Simulation summary

monoclinic HfO2 (space group P21/c), Mg on Hf's site next to Zr on Hf's site | DFT-HSE06 (remark: the host may rearrange around Mg_Hf–Zr_Hf(+1); a lower state of Mg_Hf–Zr_Hf(+1) may be missing) | net spin magnetic moment ms at defect charge +1: 1 μB
sapphire (Al2O3), La_Al | DFT-HSE06 | net spin magnetic moment ms at defect charge +2: 2 μB | net spin magnetic moment ms at defect charge +1: 1 μB | net spin magnetic moment ms at defect charge 0: 0 μB